Relaxed structures from a DFT study of interstitial H in amorphous In-Mg-Zn oxide (In:Mg:Zn = 3:1:2)

They can include metastable forms and reference structures, such as a clean host or a free molecule. Learned potentials proposed many of the starting structures, and made any amorphous part.

A periodic cell (HIn36Mg12O90Zn24, charge -1), relaxed in HSE06:
163
Lattice="12.8256 0 0 0 12.8256 0 0 0 12.8256" pbc="T T T"
Zn 2.107 3.021 0.149
In 1.699 10.097 0.062
O 4.339 11.712 0.293
O 9.812 11.638 0.465
O 11.736 7.723 0.709
In 3.179 5.716 0.927
Zn 6.449 5.599 1.002
In 10.838 9.748 0.997
In 5.926 8.542 1.071
O 2.2 1.332 1.19
In 12.177 2.618 1.233
In 10.998 5.75 1.238
O 7.576 7.273 1.217
Mg 0.562 12.598 1.243
O 12.611 10.702 1.28
O 6.925 0.513 1.36
O 10.431 3.725 1.426
O 7.541 4.078 1.482
O 7.244 10.372 1.469
O 4.85 6.763 1.554
In 9.583 0.56 1.784
O 2.782 3.89 1.939
O 1.782 9.12 1.854
In 5.622 11.737 2.05
O 11.793 0.752 2.065
Zn 6.816 2.297 2.149
Zn 0.499 7.5 2.104
O 12.501 5.726 2.63
O 4.962 9.444 2.643
O 2.227 6.548 2.698
O 9.798 9.128 2.716
In 3.496 1.866 2.756
Zn 8.593 7.53 2.834
O 8.676 2.066 3.039
O 9.773 6.032 2.986
In 3.268 8.315 3.022
O 0.24 2.946 3.086
O 5.298 2.626 3.214
O 1.285 12.189 3.165
O 4.228 12.679 3.19
In 8.911 4.102 3.339
In 1.421 4.65 3.417
In 0.572 10.247 3.366
In 8.457 10.581 3.358
O 9.46 12.301 3.523
O 12.473 8.411 3.65
In 0.41 1.083 3.867
O 6.565 10.989 4.097
O 7.373 7.499 4.396
In 11.428 6.112 4.453
O 2.49 9.912 4.49
Mg 8.747 0.915 4.566
O 2.462 1.47 4.603
In 5.925 8.976 4.567
Mg 10.928 9.206 4.569
O 7.351 4.076 4.746
In 2.938 12.084 4.72
O 4.221 7.761 4.836
Mg 6.123 2.534 4.935
O 11.947 10.903 4.946
O 2.781 4.567 5.032
O 10.229 4.293 5.077
O 0.065 4.814 5.187
O 9.099 9.776 5.269
Zn 6.833 5.777 5.385
O 7.06 0.871 5.515
Mg 3.94 5.985 5.538
Zn 11.784 3.171 5.668
O 12.469 1.301 5.755
O 10.796 7.547 5.791
Mg 3.117 2.841 5.871
Zn 8.85 7.916 5.869
Zn 11.104 12.495 5.896
Zn 3.142 8.951 6.019
In 6.325 11.73 6.046
O 9.831 1.103 6.134
O 4.327 12.126 6.408
O 4.945 2.64 6.474
O 5.964 9.645 6.51
O 1.55 11.869 6.458
Zn 0.065 10.592 6.618
O 5.41 5.505 6.721
O 8.209 6.202 6.707
In 1.35 5.029 6.771
In 9.436 4.489 7.048
O 2.807 6.588 7.043
Zn 1.126 0.9 7.114
Zn 9.282 10.422 7.117
O 1.855 3.123 7.325
In 8.148 1.145 7.383
O 7.873 11.733 7.496
Zn 4.661 1.065 7.574
O 11.276 3.58 7.589
O 11.01 11.333 7.596
Mg 5.978 3.786 7.675
O 0.17 9.07 7.784
O 3.185 9.349 7.843
O 0.086 6.299 7.864
Mg 11.323 7.673 7.856
O 7.969 3.293 7.995
O 9.22 8.659 8.015
In 2.957 11.496 8.101
Zn 1.553 7.694 8.189
Zn 5.161 9.247 8.215
O 2.903 0.802 8.274
Zn 11.268 1.787 8.259
O 6.337 0.881 8.502
In 4.284 6.115 8.539
In 8.024 7.031 8.539
O 10.039 5.876 8.675
O 0.137 1.165 8.831
Mg 12.018 4.927 8.894
O 9.631 1.092 8.999
O 5.838 7.515 9.013
Mg 1.84 2.354 9.174
O 4.967 4.307 9.273
Zn 10.186 12.049 9.269
O 5.072 10.86 9.392
In 6.969 11.954 9.461
In 12.669 10.151 9.602
O 1.49 11.378 9.566
O 2.561 6.681 9.736
O 0.587 3.782 9.819
Mg 8.635 2.604 9.89
O 11.288 8.572 9.865
Mg 9.434 9.066 10.093
O 8.737 10.913 10.153
H 7.838 0.771 10.518
O 8.279 7.384 10.518
Zn 10.098 5.51 10.594
O 11.618 11.78 10.607
In 0.635 0.165 10.678
O 10.18 3.525 10.791
O 12.113 5.842 10.76
O 2.169 1.627 11.045
Zn 6.279 7.284 10.964
Zn 12.088 3.052 11.142
In 1.402 5.164 11.102
Zn 2.576 7.888 11.2
O 0.833 9.092 11.241
O 7.359 3.163 11.349
In 5.239 3.83 11.277
In 12.198 7.688 11.533
In 4.905 10.53 11.473
O 6.588 11.832 11.572
O 6.356 9.023 11.927
Zn 10.656 0.09 11.998
O 3.229 4.374 12.008
O 5.881 5.712 11.951
In 6.968 1.084 12.139
O 12.158 1.313 12.098
O 5.006 1.883 12.131
O 3.493 9.21 12.139
O 9.574 9.103 12.24
In 8.14 10.672 12.345
In 3.347 0.552 12.391
O 1.554 12.066 12.424
O 9.626 5.719 12.479
O 1.698 6.674 12.524
Zn 8.678 7.402 12.471
O 9.206 1.431 12.739
In 8.957 3.6 12.702
O 0.316 3.874 12.712

A periodic cell (HIn36Mg12O90Zn24, charge -1), relaxed in r2SCAN:
163
Lattice="12.8256 0 0 0 12.8256 0 0 0 12.8256" pbc="T T T"
Zn 1.845 3.054 0.064
O 0.003 3.968 0.081
In 1.735 10.118 0.131
O 4.447 11.858 0.212
O 9.773 11.571 0.512
O 11.814 7.633 0.724
In 3.044 5.681 0.928
In 5.756 8.542 0.895
Zn 6.361 5.601 0.969
In 10.881 9.659 0.957
Mg 0.396 12.639 1.086
O 2.038 1.35 1.157
O 7.462 7.293 1.163
O 12.618 10.689 1.196
In 12.018 2.482 1.296
In 11.092 5.607 1.256
O 7.397 4.045 1.426
O 4.766 6.724 1.429
O 7.177 10.342 1.397
O 6.918 0.481 1.502
O 10.27 3.639 1.474
In 9.436 0.508 1.778
O 2.637 3.856 1.885
O 1.752 9.077 1.876
In 5.583 11.673 2.078
O 11.629 0.657 2.224
Zn 6.713 2.316 2.237
Zn 0.454 7.476 2.193
In 3.423 1.855 2.643
O 4.918 9.41 2.578
O 2.186 6.507 2.718
Zn 8.586 7.453 2.717
O 9.8 9.056 2.676
O 12.499 5.695 2.752
O 8.566 2.043 3.04
O 9.778 5.994 2.989
O 0.105 2.931 3.125
In 3.221 8.292 3.061
O 1.286 12.169 3.071
O 4.217 12.686 3.17
O 5.183 2.644 3.283
In 8.928 4.065 3.333
In 8.43 10.5 3.274
In 0.565 10.279 3.37
In 1.385 4.561 3.506
O 9.36 12.243 3.541
O 12.486 8.455 3.672
In 0.336 1.019 3.802
O 6.539 10.935 4.057
O 7.359 7.419 4.302
Mg 8.646 0.869 4.544
O 2.409 1.442 4.484
In 5.93 8.908 4.463
O 2.55 9.973 4.494
In 11.449 6.022 4.554
Mg 10.927 9.203 4.563
O 7.335 4.038 4.717
In 2.904 12.133 4.711
O 4.214 7.716 4.82
O 11.919 10.923 4.946
Mg 6.101 2.516 4.97
O 10.231 4.253 5.093
O 2.821 4.463 5.056
O 9.037 9.69 5.234
O 0.1 4.714 5.335
Zn 6.828 5.741 5.335
O 6.991 0.845 5.541
Mg 3.903 5.948 5.535
O 12.338 1.228 5.657
Zn 11.748 3.081 5.705
Zn 8.862 7.805 5.676
Mg 3.207 2.695 5.76
O 10.798 7.543 5.779
Zn 11.011 12.524 5.835
Zn 3.406 9.165 6.01
In 6.212 11.727 5.972
O 9.752 1.142 6.067
O 5.598 9.657 6.388
O 1.538 11.959 6.505
O 4.276 12.271 6.469
O 4.988 2.584 6.568
O 8.224 6.21 6.643
O 5.441 5.503 6.683
Zn 0.01 10.696 6.663
Zn 0.934 0.952 6.982
In 1.423 4.801 6.965
O 1.873 2.677 7.12
In 9.468 4.486 7.063
O 2.824 6.448 7.09
Zn 9.297 10.38 7.057
In 8.194 1.125 7.382
O 7.806 11.642 7.386
O 10.936 11.395 7.523
O 11.297 3.546 7.633
Mg 6.006 3.829 7.662
Zn 4.81 1.118 7.823
O 0.118 6.4 7.799
Mg 11.37 7.703 7.842
O 0.13 9.153 7.791
O 3.131 9.363 7.868
O 7.959 3.325 7.97
Zn 1.598 7.763 7.999
O 9.38 8.723 8.107
Zn 5.107 9.205 8.236
In 2.938 11.586 8.163
In 4.381 6.155 8.499
In 8.121 7.115 8.463
O 10.111 5.925 8.603
O 6.584 0.931 8.756
O 0.228 1.078 8.8
Zn 11.344 1.974 8.771
Mg 12.087 4.984 8.815
O 3.303 0.713 8.867
O 5.971 7.559 8.958
O 9.59 1.102 9.131
Mg 1.972 2.263 9.107
O 1.276 4.191 9.105
Zn 10.258 12.061 9.23
O 4.967 4.307 9.26
O 5.14 10.804 9.377
In 7.048 11.796 9.357
O 1.495 11.393 9.638
O 2.808 6.902 9.739
In 12.759 10.072 9.709
Mg 8.491 2.646 9.827
O 11.441 8.423 10.012
H 12.184 2.761 10.079
O 8.806 10.878 10.138
Mg 9.594 9.031 10.158
Zn 9.934 5.674 10.547
O 8.42 7.259 10.507
O 11.606 11.739 10.614
In 0.57 0.217 10.717
In 1.756 5.261 10.728
O 12.181 5.593 10.715
O 9.828 3.709 10.834
Zn 6.4 7.285 10.912
O 1.971 1.845 11.137
O 7.202 2.914 11.302
Zn 11.801 3.627 11.316
In 5.192 3.816 11.274
Zn 2.759 8 11.259
O 0.987 9.057 11.3
In 4.945 10.639 11.446
O 6.732 12.018 11.456
In 12.481 7.453 11.596
O 6.002 5.685 11.849
O 6.434 9.101 11.785
O 3.201 4.375 11.996
Zn 10.631 12.814 12.046
O 9.57 9.07 12.237
In 6.805 1.083 12.324
O 4.881 1.958 12.32
O 1.667 6.635 12.348
In 8.14 10.647 12.314
In 3.243 0.632 12.355
O 12.216 0.996 12.447
O 3.685 9.216 12.355
O 1.625 12.053 12.377
O 9.682 5.736 12.544
Zn 8.712 7.381 12.538
O 9.078 1.351 12.66
In 8.81 3.604 12.697

A periodic cell (HIn36Mg12O90Zn24, charge -1), relaxed in HSE06:
163
Lattice="12.8256 0 0 0 12.8256 0 0 0 12.8256" pbc="T T T"
Zn 1.868 3.056 0.061
O 0.031 3.948 0.077
In 1.732 10.125 0.123
O 4.479 11.872 0.194
O 9.77 11.569 0.524
O 11.81 7.626 0.721
Zn 6.385 5.588 0.925
In 3.045 5.684 0.924
In 5.77 8.52 0.917
In 10.879 9.658 0.968
O 2.09 1.363 1.15
Mg 0.401 12.643 1.089
O 7.473 7.287 1.167
O 12.604 10.697 1.192
In 12.027 2.488 1.287
In 11.07 5.618 1.287
O 7.417 4.031 1.411
O 4.782 6.696 1.36
O 7.166 10.352 1.406
O 6.898 0.497 1.493
O 10.289 3.644 1.475
In 9.453 0.515 1.788
O 2.65 3.88 1.895
O 1.749 9.115 1.876
In 5.588 11.689 2.069
O 11.628 0.681 2.232
Zn 6.719 2.326 2.238
Zn 0.444 7.495 2.199
O 4.917 9.371 2.583
In 3.425 1.856 2.658
O 2.184 6.537 2.694
Zn 8.58 7.443 2.731
O 9.78 9.058 2.667
O 12.484 5.713 2.774
O 8.575 2.042 3.045
O 9.764 5.973 3.01
O 0.145 2.936 3.092
In 3.186 8.331 3.081
O 1.268 12.196 3.078
O 4.204 12.669 3.157
O 5.182 2.626 3.285
In 8.924 4.051 3.346
In 8.425 10.498 3.281
In 0.549 10.313 3.36
In 1.385 4.58 3.494
O 9.33 12.246 3.53
O 12.484 8.501 3.65
In 0.338 1.047 3.803
O 6.536 10.912 4.06
O 7.354 7.425 4.315
Mg 8.62 0.863 4.543
O 2.416 1.445 4.49
In 5.918 8.893 4.457
O 2.542 9.997 4.493
In 11.432 5.99 4.573
Mg 10.928 9.204 4.557
O 7.32 4.035 4.698
In 2.901 12.144 4.705
O 4.191 7.722 4.816
O 11.912 10.926 4.943
Mg 6.09 2.511 4.971
O 2.8 4.483 5.049
O 10.21 4.252 5.122
O 9.045 9.684 5.228
O 0.091 4.705 5.338
Zn 6.832 5.733 5.345
O 6.973 0.836 5.547
Mg 3.885 5.958 5.539
O 12.329 1.238 5.646
Zn 11.735 3.086 5.744
Zn 8.871 7.799 5.681
Mg 3.192 2.717 5.761
O 10.808 7.535 5.762
Zn 11.003 12.531 5.829
Zn 3.435 9.209 6.005
In 6.208 11.713 5.965
O 9.724 1.129 6.061
O 5.585 9.645 6.374
O 4.271 12.237 6.449
O 1.521 11.968 6.495
O 4.972 2.582 6.561
O 5.425 5.495 6.672
O 8.218 6.211 6.662
Zn 12.814 10.698 6.668
Zn 0.923 0.965 6.983
In 1.411 4.81 6.965
O 1.856 2.706 7.117
In 9.457 4.488 7.089
O 2.823 6.433 7.106
Zn 9.289 10.377 7.054
In 8.183 1.116 7.381
O 7.787 11.625 7.382
O 10.924 11.4 7.513
O 11.281 3.557 7.66
Mg 5.993 3.82 7.652
Zn 4.806 1.092 7.797
O 0.117 6.405 7.794
Mg 11.375 7.711 7.842
O 0.127 9.161 7.812
O 3.131 9.388 7.865
O 7.95 3.317 7.966
Zn 1.602 7.769 7.992
O 9.391 8.717 8.106
In 2.889 11.591 8.144
Zn 5.11 9.217 8.24
In 4.397 6.147 8.49
In 8.138 7.123 8.471
O 10.098 5.926 8.604
O 6.576 0.9 8.734
O 3.27 0.707 8.806
O 0.224 1.077 8.805
Zn 11.341 1.988 8.804
Mg 12.087 5.003 8.819
O 5.981 7.548 8.943
O 9.58 1.103 9.124
Mg 1.954 2.261 9.103
O 1.263 4.202 9.118
Zn 10.261 12.061 9.227
O 4.967 4.304 9.251
O 5.189 10.779 9.412
In 7.061 11.788 9.362
O 1.481 11.387 9.643
O 2.846 6.897 9.742
In 12.755 10.069 9.73
Mg 8.499 2.649 9.826
O 11.444 8.43 10.035
H 12.207 2.714 10.131
O 8.81 10.873 10.136
Mg 9.6 9.035 10.166
O 8.43 7.269 10.506
Zn 9.94 5.676 10.558
O 11.614 11.747 10.607
In 0.581 0.216 10.721
In 1.81 5.259 10.713
O 12.15 5.604 10.713
O 9.825 3.712 10.839
Zn 6.408 7.279 10.9
O 1.991 1.818 11.126
O 7.221 2.886 11.303
Zn 11.809 3.657 11.318
In 5.212 3.8 11.252
Zn 2.742 8.008 11.256
O 0.969 9.052 11.317
In 4.972 10.626 11.464
O 6.766 12.012 11.463
In 12.484 7.439 11.603
O 6.047 5.649 11.807
O 6.427 9.078 11.818
O 3.224 4.375 11.992
Zn 10.656 12.796 12.07
In 6.809 1.074 12.321
O 4.893 1.942 12.259
O 1.67 6.615 12.323
O 9.57 9.082 12.25
O 3.662 9.246 12.331
In 8.146 10.647 12.332
In 3.257 0.628 12.355
O 1.638 12.055 12.388
O 12.238 0.979 12.464
Zn 8.724 7.382 12.538
O 9.689 5.733 12.563
O 9.094 1.351 12.689
In 8.828 3.583 12.702

A periodic cell (HIn36Mg12O90Zn24, charge -1), relaxed in r2SCAN:
163
Lattice="12.8256 0 0 0 12.8256 0 0 0 12.8256" pbc="T T T"
Zn 2.011 3.035 0.101
O 4.46 11.852 0.27
O 9.724 11.682 0.374
O 11.723 7.839 0.682
In 10.894 9.904 0.767
O 12.696 10.838 0.949
Zn 6.444 5.583 0.961
In 3.112 5.737 0.952
In 5.765 8.557 0.958
Mg 0.574 12.723 1.107
O 2.122 1.356 1.208
In 10.97 5.812 1.183
O 7.478 7.299 1.155
O 7.065 10.377 1.271
In 12.116 2.669 1.377
O 7.513 4.036 1.43
O 4.861 6.693 1.434
O 6.992 0.535 1.463
O 10.348 3.764 1.457
In 9.357 0.521 1.75
O 2.701 3.884 1.947
O 1.661 9.181 1.884
O 11.742 0.738 2.096
Zn 0.477 7.485 2.065
In 5.636 11.722 2.107
Zn 6.829 2.338 2.25
O 12.496 5.695 2.541
O 4.832 9.431 2.613
In 3.471 1.907 2.744
O 2.206 6.581 2.726
Zn 8.445 7.607 2.828
O 9.739 6.173 2.941
O 10.893 10.228 2.883
O 8.719 2.029 3.13
H 10.598 11.168 3.074
O 1.255 12.145 3.116
In 3.081 8.425 3.177
In 0.313 10.29 3.184
O 4.227 12.701 3.206
O 5.284 2.64 3.27
O 0.101 2.966 3.297
In 8.984 4.117 3.302
In 8.485 10.216 3.264
O 9.306 12.127 3.423
In 1.41 4.663 3.462
O 12.502 8.274 3.769
In 0.357 1.009 3.886
O 6.585 10.924 4.028
In 11.481 6.249 4.386
In 5.948 8.893 4.431
O 7.324 7.361 4.481
Mg 8.902 0.767 4.62
O 2.435 1.477 4.582
O 7.432 4.014 4.748
O 2.377 9.921 4.738
In 2.931 12.124 4.73
O 4.212 7.723 4.809
Mg 11.087 9.238 4.837
Mg 6.191 2.485 4.959
O 10.324 4.324 4.98
O 2.815 4.529 5.053
O 12.154 10.881 5.146
O 0.112 4.958 5.203
O 9.198 9.74 5.314
Zn 6.829 5.686 5.389
O 7.154 0.839 5.511
Zn 11.907 3.23 5.54
Mg 3.965 5.964 5.552
O 12.493 1.299 5.81
Mg 3.167 2.801 5.873
O 10.811 7.513 5.901
Zn 8.858 7.878 5.875
In 6.291 11.705 5.924
Zn 3.528 9.041 6.108
Zn 0.803 10.24 6.247
Zn 11.363 12.337 6.202
O 9.931 0.871 6.295
O 5.619 9.627 6.397
O 5.004 2.584 6.501
O 1.667 11.98 6.49
O 4.375 12.235 6.462
O 5.435 5.46 6.747
O 8.23 6.141 6.683
In 1.386 5.009 6.818
In 9.496 4.482 6.943
O 2.858 6.546 7.089
Zn 1.159 0.966 7.159
Zn 9.291 10.408 7.156
O 1.874 3.059 7.329
In 8.14 1.106 7.402
O 7.789 11.655 7.422
O 11.289 3.522 7.52
O 0.27 9.007 7.619
Zn 4.716 1.088 7.696
Mg 6.013 3.766 7.683
Mg 11.442 7.573 7.849
O 8.01 3.294 7.937
O 3.171 9.344 7.945
O 10.971 11.237 7.866
O 0.158 6.239 7.982
O 9.038 8.668 8.018
Zn 11.182 1.676 8.084
Zn 1.646 7.716 8.208
In 3.014 11.537 8.167
Zn 5.158 9.191 8.273
O 2.975 0.832 8.448
In 8.019 6.942 8.524
O 10.094 5.856 8.645
In 4.301 6.073 8.572
O 6.42 0.932 8.673
O 0.074 1.189 8.827
Mg 11.971 4.855 8.91
O 5.858 7.495 9.005
O 9.52 1.082 9.113
Mg 1.834 2.396 9.223
O 4.934 4.225 9.261
In 12.546 10.258 9.285
In 6.923 11.84 9.337
O 5.021 10.853 9.391
Zn 10.124 12.086 9.429
O 1.407 11.416 9.476
O 11.302 8.595 9.74
Mg 8.688 2.743 9.793
O 2.611 6.693 9.793
O 0.553 3.791 9.869
Mg 9.42 9.03 10.018
O 8.668 10.873 10.122
O 8.344 7.307 10.511
Zn 10.077 5.624 10.593
In 0.614 0.169 10.655
O 11.597 11.78 10.684
O 10.187 3.593 10.788
O 12.077 5.898 10.809
Zn 6.325 7.294 10.949
O 2.11 1.745 11.105
In 1.358 5.243 11.1
O 0.919 9.138 11.094
O 7.337 2.994 11.237
Zn 12.077 3.049 11.207
Zn 2.627 7.939 11.223
In 5.18 3.844 11.279
O 6.663 12.099 11.423
In 12.248 7.799 11.466
In 4.901 10.633 11.49
O 6.357 9.095 11.775
O 6.019 5.661 11.85
Zn 10.661 0.146 12.021
O 3.174 4.423 12.016
O 12.187 1.307 12.176
O 9.562 9.117 12.162
In 6.885 1.164 12.272
O 4.956 2.002 12.307
O 3.565 9.223 12.254
In 8.068 10.677 12.253
O 1.688 12.107 12.317
In 3.334 0.63 12.395
O 9.567 5.731 12.479
Zn 8.654 7.439 12.492
In 8.933 3.614 12.648
O 1.648 6.758 12.55
O 9.118 1.429 12.65
O 0.219 3.908 12.788
In 1.673 10.116 12.819

A periodic cell (HIn36Mg12O90Zn24, charge -1), relaxed in HSE06:
163
Lattice="12.8256 0 0 0 12.8256 0 0 0 12.8256" pbc="T T T"
Zn 2.025 3.052 0.127
O 4.482 11.887 0.242
O 9.715 11.68 0.381
O 11.705 7.836 0.673
In 10.884 9.909 0.778
Zn 6.461 5.578 0.928
O 12.682 10.844 0.944
In 3.12 5.744 0.954
In 5.808 8.547 0.985
Mg 0.573 12.734 1.104
O 2.159 1.364 1.201
In 10.951 5.822 1.216
O 7.501 7.285 1.154
O 7.023 10.398 1.24
In 12.107 2.673 1.376
O 7.528 4.029 1.42
O 4.874 6.687 1.384
O 6.98 0.553 1.457
O 10.353 3.774 1.467
In 9.318 0.513 1.752
O 1.653 9.204 1.892
O 2.717 3.903 1.957
O 11.756 0.755 2.098
Zn 0.472 7.5 2.078
In 5.631 11.736 2.095
Zn 6.832 2.358 2.26
O 12.488 5.714 2.555
O 4.838 9.395 2.617
O 2.211 6.597 2.719
In 3.472 1.895 2.752
Zn 8.449 7.611 2.841
O 10.902 10.245 2.88
O 9.739 6.158 2.967
O 8.724 2.026 3.136
H 10.589 11.172 3.068
O 1.24 12.156 3.129
In 3.069 8.443 3.183
In 0.299 10.307 3.178
O 4.208 12.677 3.192
O 5.277 2.609 3.279
O 0.139 2.973 3.261
In 8.989 4.107 3.32
In 8.481 10.209 3.292
O 9.289 12.124 3.414
In 1.413 4.676 3.451
O 12.501 8.292 3.77
In 0.361 1.03 3.874
O 6.574 10.92 4.029
In 11.48 6.243 4.399
In 5.946 8.887 4.429
O 7.324 7.371 4.51
Mg 8.887 0.757 4.618
O 2.442 1.479 4.58
O 7.41 4.021 4.711
O 2.389 9.935 4.736
In 2.924 12.128 4.728
O 4.203 7.729 4.805
Mg 11.088 9.239 4.835
Mg 6.189 2.486 4.963
O 10.308 4.322 5.01
O 2.805 4.544 5.05
O 12.156 10.874 5.144
O 0.108 4.947 5.196
O 9.216 9.746 5.328
Zn 6.837 5.683 5.402
O 7.147 0.836 5.518
Zn 11.894 3.231 5.567
Mg 3.957 5.975 5.555
O 12.487 1.303 5.787
Mg 3.168 2.814 5.867
O 10.817 7.509 5.9
Zn 8.861 7.879 5.892
In 6.285 11.701 5.918
Zn 3.558 9.083 6.096
Zn 0.802 10.235 6.239
Zn 11.354 12.33 6.194
O 9.915 0.852 6.286
O 5.619 9.624 6.387
O 4.999 2.585 6.499
O 1.666 11.98 6.483
O 4.373 12.22 6.451
O 5.423 5.451 6.738
O 8.23 6.126 6.715
In 1.391 5.01 6.799
In 9.501 4.484 6.976
Zn 1.152 0.971 7.146
O 2.86 6.528 7.099
Zn 9.276 10.407 7.167
O 1.873 3.069 7.322
In 8.14 1.097 7.399
O 7.767 11.651 7.424
O 11.286 3.524 7.54
O 0.276 9.01 7.633
Zn 4.719 1.075 7.68
Mg 6.009 3.765 7.677
Mg 11.462 7.577 7.845
O 8.013 3.284 7.935
O 3.177 9.371 7.934
O 10.967 11.231 7.869
O 0.163 6.235 7.954
O 9.024 8.659 8.018
Zn 11.18 1.685 8.118
Zn 1.654 7.71 8.202
In 2.988 11.541 8.16
Zn 5.159 9.2 8.277
O 2.974 0.822 8.429
In 8.03 6.94 8.54
In 4.305 6.066 8.567
O 6.426 0.919 8.662
O 10.095 5.844 8.664
O 0.079 1.187 8.827
Mg 12.001 4.864 8.905
O 5.854 7.484 8.993
O 9.517 1.078 9.106
Mg 1.827 2.385 9.214
O 4.942 4.231 9.257
In 12.53 10.261 9.286
In 6.917 11.841 9.341
O 5.042 10.843 9.418
Zn 10.114 12.075 9.428
O 1.389 11.41 9.472
O 11.292 8.601 9.742
Mg 8.688 2.73 9.799
O 2.624 6.696 9.793
O 0.573 3.8 9.873
Mg 9.411 9.03 10.016
O 8.655 10.864 10.118
O 8.329 7.325 10.511
Zn 10.118 5.582 10.606
In 0.616 0.161 10.655
O 11.594 11.792 10.675
O 10.194 3.568 10.804
O 12.109 5.908 10.792
Zn 6.314 7.288 10.939
O 2.11 1.719 11.083
In 1.383 5.246 11.096
O 0.88 9.134 11.117
O 7.355 2.975 11.247
Zn 12.105 3.043 11.213
Zn 2.595 7.952 11.223
In 5.18 3.837 11.264
O 6.691 12.104 11.422
In 12.221 7.798 11.465
In 4.913 10.625 11.508
O 6.039 5.633 11.821
O 6.33 9.072 11.797
Zn 10.678 0.141 12.047
O 3.183 4.421 12.018
O 12.203 1.298 12.177
O 9.558 9.13 12.174
O 3.519 9.271 12.218
In 6.877 1.162 12.27
O 4.957 1.997 12.258
In 8.068 10.679 12.255
O 1.683 12.111 12.326
In 3.329 0.634 12.379
O 9.592 5.724 12.482
O 1.669 6.74 12.548
Zn 8.669 7.432 12.482
O 9.122 1.427 12.675
In 8.945 3.599 12.657
O 0.228 3.891 12.797
In 1.65 10.126 12.818
